{"formula": "hafnium oxide (HfO2)", "sg": "No. 29", "case": "Sr_Hf–Sr_Hf center, charge 0, spin 1, about C1 symmetry, nucleus: O with 1 O at 2.07 Å, 2 Hf at 2.10 to 2.11 Å and 1 Sr at 2.32 Å, with the most spin", "xc": "r2SCAN on HSE06 geometries", "remark": "the electron may be partly the host's own; in a test radical the isotropic part was over 25% off the all-electron value", "isotropic hyperfine interaction with the oxygen-17 nucleus [MHz]": -44.6, "¹⁷O anisotropic hfi parameter (A∥ − a)/2 [MHz]": -46.8}